| Crystal | Symmetry | Theory | Result |
|---|---|---|---|
| InBBi2 | R3m | PBEsol | ΔHf 0.56 eV atom⁻¹ |
| orthorhombic strontium hafnate | Pnma | PBEsol | E − E(P4/mbm) -13.76 meV per atom |